Within r²SCAN, Cu6In (P3m1, #156) is found to have a formation energy of 0.00 eV atom⁻¹.
The (130) surface of Ti4CuO2 (Cmcm) was studied in r²SCAN, where its vacuum work function equals 3.54 eV.
a (0001)-oriented BaNi9 surface (P-3, #147) was studied in r²SCAN, where its vacuum work function equals 2.70 eV.
Ta2ON2 (I4/mmm, #139) was studied in r²SCAN, where its magnetization M equals 0.00 Bohr magnetons per atom.
Ga2Mo4O9 (P-3) was studied in r²SCAN+U, where its bulk elastic modulus equals 208 GPa.
Within HSEsol, LiAg2F6 (Pc) (remark: the magnetic order is undecided) is found to have a magnetization M of 0.00 Bohr magnetons per atom.
BeInAl2SiN5 (Cc, #9) was studied in HSE, where its calculated bandgap energy equals 4.53 eV.
CaIn2As2 (R-3m, #166) was studied in r²SCAN+rVV10, where its atomic volume equals 26.5 Å³/atom.
Within r²SCAN, Pr3Ru2O8 (P4/mmm, #123) is found to have a mass density of 6.68 g cm⁻³ and an energy relative to competing phases of 65 meV per atom.
Rb4Ag4BrF15 (Cm, #8) was studied in HSE, where its calculated minimum direct band gap equals 2.63 eV and its bandgap calculated with spin–orbit coupling (SOC) equals 2.45 eV.
B2S3 (P1, #1) was studied in HSE, where its calculated minimum direct band gap equals 3.77 eV.
RaAc2O4 (Cmcm, #63) was studied in HSE, where its formation energy equals -3.05 eV atom⁻¹.
Within r²SCAN, CaMn2As2 (P-3m1, #164) is found to have a shear modulus of 40 GPa and an elastic modulus of 97 GPa.
Ni3Pd2Cu3 (P4mm, #99) was studied in r²SCAN, where its atomic volume equals 12.1 Å³/atom.
Within r²SCAN, ScTiFe3Si (P6_3mc, #186) is found to have a shear modulus of 93 GPa and an elastic modulus of 228 GPa.
Within HSE, CaYMnZrO6 (Cc) is found to have a calculated bandgap energy of 0.48 eV.